First-principles data

r2SCAN meta-GGA predicts that a missing oxygen atom neighboring a substitutional carbon impurity at the silicon site (VO–CSi) in alpha-quartz SiO2 (#154) (charge +2, atom: C with 3 O at 1.27 to 1.29 Å, part of the defect) has a ground-state Bader charge of C of 2.40 e.